DFT results

- a shorted capacitor of polar (Pca21) ZrO2 (111) between Al(111) electrodes, 6 cation planes thick, fcc Al strained to fit the film, abrupt single-domain model, polarization counted from cubic fluorite: TASK on r²SCAN+rVV10 geometries (remark: the same calculation in r2SCAN+rVV10 missed its lab check; includes any change in the interface's bonding) electron barrier change ΔΦ$_{n}$ upon polarization switching (away from the electrode minus toward it) -0.16 eV